Calculated properties

SrRhO6At (P312), neutral At_i center, supercell size: 27 atoms; AM05+SOC; calculated widest gap near the Fermi level: 0.393 eV; calculated gap between filled and empty levels: 0.000 eV